First-principles data

Calculations on Tl₂PuCl₆ (space group C2/m) with r2SCAN+rVV10 yield a magnetic moment per atom of 0.44 μB/atom.